Computed values

Crystal & Method & Specific interfacial energy [J/m2] \\
\hline
interface between NiP and Si(110) & r²SCAN & 0.99 \\
interface between Pd$_{5}$In$_{3}$ and Ge(111) & r²SCAN & 0.69 \\
interface between ErPt$_{2}$ and c-BN(001) & r²SCAN & 3.09 \\
interface between ZrRu and Si(110) & r²SCAN & 0.50 \\
PtZn on ZnO(0001) & r²SCAN & 1.41 \\
TaPt3 on InAlAs2(110) & r²SCAN & 0.87 \\
interface between Lu$_{3}$Si$_{5}$ and Si(001), with segregated In & r²SCAN & 0.88 \\
interface between TiB$_{2}$ and ZnS(001) & r²SCAN & 1.05 \\
interface between In and InAlP$_{2}$(110) & r²SCAN & 0.41 \\
interface between WC and c-BN(001) & r²SCAN & 4.35 \\
interface between NiSb and Ge(001) & r²SCAN & 0.68 \\
ZrNi2Ga on SiGe(110) & r²SCAN & 0.36 \\
interface between La and AlGaN$_{2}$(10$\bar{1}$0) & r²SCAN & -0.80 \\
interface between ScGa$_{2}$ and 6H-SiC(0001) & r²SCAN & 1.55 \\
Er on 3C-SiC(001) & r²SCAN & 0.80 \\
interface between Zr$_{5}$Si$_{3}$ and Si(110), with segregated Hf & r²SCAN & 0.43 \\
AuGa2 on AlAs(001) & r²SCAN & 0.67 \\
interface between YH$_{2}$ and Ge(111) & r²SCAN & 0.43 \\
interface between Y$_{3}$Si$_{5}$ and GaP(001) & r²SCAN & 0.26 \\
interface between HfSi$_{2}$ and InGaP$_{2}$(001) & r²SCAN & -0.47 \\
In on 6H-SiC(000-1) & r²SCAN & 1.48 \\
interface between α-FeSi$_{2}$ and AlGaAs$_{2}$(001) & r²SCAN & 2.43 \\
Nb3Ir on α-Ga2O3(11-20) & r²SCAN & -1.52 \\
interface between YB$_{2}$ and ZnSe(110) & r²SCAN & 0.12 \\